{"formula": "Zr2TiCN2", "sg": "P3m1, No. 156", "case": "Sn_Zr (next to 3 C and 3 N), 1 out of 8", "xc": "DFT (r2SCAN)", "energy of substitution [eV]": 6.14}